Q: What does r²SCAN + Boltzmann transport with a constant relaxation time give for NbNiP2 in Pnma, #62 (r2SCAN cell and atomic positions, with c > a > b) (remark: this method missed its lab check on Hall coefficients for a constant mean free path)?
A: The ordinary low-field Hall coefficient R_H for B ∥ a at 295 K (negative for electrons) is 12.5 ×10⁻¹⁰ m³/C, the ordinary Hall effect (OHE) coefficient in a weak b-axis magnetic field at 295 K (negative for electrons) is 2.18 ×10⁻¹⁰ m³/C, the ordinary Hall resistivity per unit field ρ_H/B at 295 K for weak B along c (negative for electron-like conduction) is 1.06 ×10⁻¹⁰ m³/C and the orientationally averaged weak-field ordinary Hall coefficient at 295 K is 5.24 ×10⁻¹⁰ m³/C.

Task: estimate the r²SCAN ΔSCF result for an O atom (neighbours In at 2.09 Å (which has 5 O), In at 2.13 Å (4 O), Zn at 2.17 Å (4 O), In at 2.39 Å (5 O); 1.39 Å from the defect) at an O vacancy (charge +2; the missing O was bonded to 4 In; nearest metals In at 2.1 Å, In at 2.4 Å, In at 2.6 Å, In at 2.6 Å and Zn at 3.4 Å) in amorphous indium gallium zinc oxide with an atomic ratio of In:Ga:Zn = 10:1:1 (remark: not checked against measurements; a learned potential made the glass; without the cell's charged background, about 0.2 eV higher per unit of positive charge).
Answer: O 1s BE shift vs. mean O BE of the defect-free film 1.12 eV

Q: What does HSE06 on r²SCAN geometries give for Ge (Fd-3m) doped with 1.85 at.% substitutional Al (8.1×10²⁰ cm⁻³) (neutral dopants in a periodic supercell, undoped r2SCAN lattice parameters, without SOC, CBM taken at L) (remark: not checked against measurements)?
A: The rms hole–defect scattering matrix element of the dopant multiplied by supercell volume Ω, for q = 0.64 Å⁻¹ at 0.47 eV from the valence band maximum is 20 eV Å³.

Task: estimate the optB88-vdW//rev-vdW-DF2 result for Ta(HN(CH3)2)N adsorbed on N-terminated ε-TaN(10-11) (remark: the same calculation in rev-vdW-DF2 missed its lab check).
Answer: formation energy taking Ta(s), CH4(g), NH3(g) and H2(g) as the reference states -0.54 eV

Task: estimate the a collision-limit estimate on r²SCAN-D4//PBE0-D3(BJ) result for the gas-phase reaction ZnCpMe → ZnMe + Cp (remark: not checked against measurements).
Answer: upper bound on log10(k∞/s⁻¹) at 200 °C -12.0, upper bound on log10(k∞/s⁻¹) at 300 °C -6.4 and upper bound on log10(k∞/s⁻¹) at 400 °C -2.5

Q: What does RPBE at r²SCAN's lattice give for substitutional P on the Si site complexed with substitutional O on the C site in 4H-carborundum (4H polytype, charge state +1, point group Cs)?
A: The mean separation of the defect's oxygen atom from 3 neighbouring silicon atoms is 1.816 Å and the mean separation of the defect's phosphorus atom from 3 neighbouring carbon atoms is 1.848 Å.

Task: estimate the r²SCAN+rVV10 result for the reaction O-TaCl4* + AlMe3 → O-TaMeCl3* + AlMe2Cl (ligand swap with a co-reactant; following O-H* + TaCl5 → O-TaCl4* + HCl; the grafted Ta is bonded to one O and one OH of the surface) on hydroxylated α-cristobalite SiO2(101) with 4.9 single silanols per nm² (in-plane supercell area 1.63 nm²).
Answer: zero-point vibrational energy (ZPVE) correction to the barrier height, measured from the adsorbed state 0.00 eV, zero-point vibrational energy (ZPVE) correction to the TS energy, relative to the separated reactants 0.01 eV, change in zero-point energy on adsorption, before reaction 0.01 eV and ΔZPE of reaction (separated reactants → separated products) 0.01 eV

Q: What does r²SCAN+rVV10 give for an Ni self-adatom on Ni(111) (remark: this method missed its lab check on metal adatoms)?
A: The energy change on adsorbing an isolated atom on the surface (negative if bound) is -3.606 eV.